| Crystal | Symmetry | System | Functional | Remark | Result |
|---|---|---|---|---|---|
| Ti6O7 | C2/m | Se substituting for O (site 3 of 4), 1 in 14 | SCAN+rVV10 | doubtful: it includes the strain energy of another functional's geometry | substitution energy 5.3 eV |
| CrIr5 | Amm2 | - | HSE06 | - | density of states within about 0.2 eV of the Fermi level 0.666 states/eV per atom |
| Mg5YPt | Cmcm | Cu substituting for Mg (10-fold site), 1 in 30 | PBEsol | - | density of states within about 0.4 eV of the Fermi level 0.478 states/eV per atom |
| In3Ga2AlN6 | No. 146 | Si-for-Ga substitution (SiGa) (site 1 of 2), 1 in 4 | r2SCAN | - | lattice constant a 5.764 Å; lattice constant c 16.50 Å; mean distance from the doped site to its 4 nearest neighbours 1.808 Å; change in volume per atom -0.614 % |
| Bi2O2Se | I4/mmm | Co substituting for Bi, 1 in 10 | GW (G0W0@r2SCAN) | - | calculated widest gap near the Fermi level 1.273 eV; calculated gap between filled and empty levels 1.273 eV |
| ordered IrRhZnAl0.5In0.5 | No. 111 | - | BEEF-vdW | doubtful | density of states within about 0.4 eV of the Fermi level 0.363 states/eV per atom |
| ordered In0.25Ga0.75P0.75As0.25 | No. 8 | neutral antisite P on the Ga sublattice (PGa) (site 1 of 4), 32-atom cell | HSE06 | - | calculated gap between filled and empty levels 0.820 eV |
| Mg2TiRh4In | P4/mmm | neutral Rh vacancy, 32-atom cell, from the pure elements | r2SCAN+D3(BJ) | - | formation energy 2.1 eV |
| Mg2ZnS2Se | No. 36 | Bi-for-Zn substitution (BiZn), 1 in 8 | r2SCAN+D4 | - | calculated widest gap near the Fermi level 1.569 eV; calculated gap between filled and empty levels 0.827 eV |
| Ti3WNi2 | No. 123 | - | PET-OMat-S (machine-learned potential) | - | lowest optical phonon at the zone centre (negative if imaginary) 87.96 cm⁻¹ |
| PdZn7 | No. 225 | neutral O at an interstitial site (O_i), 32-atom cell, Pd-rich | r2SCAN | - | formation energy -1.3 eV |
| ordered GaTe0.25S0.75 | No. 156 | neutral antisite Te on the Ga sublattice (TeGa) (site 4 of 4), 32-atom cell | DSH | doubtful | calculated widest gap near the Fermi level 0.486 eV; calculated gap between filled and empty levels 0.486 eV |
| Ti4TaRu3Al2 | No. 99 | - | HSE06 | - | density of states within about 0.2 eV of the Fermi level 0.729 states/eV per atom |
| Be3HgTe4 | No. 215 | - | WC | - | electron effective mass 0.15 m_e |
| ordered PtS0.5Se1.5 | - | neutral antisite S on the Pt sublattice (SPt) (next to 1 S and 5 Se) in a sheet, 24-atom cell | HSE06 | - | calculated widest gap near the Fermi level 1.543 eV; calculated gap between filled and empty levels 1.543 eV |
| NbRuCu | No. 107 | Hf-for-Nb substitution (HfNb), 1 in 9 | rev-vdW-DF2 | - | density of states within about 0.4 eV of the Fermi level 0.632 states/eV per atom |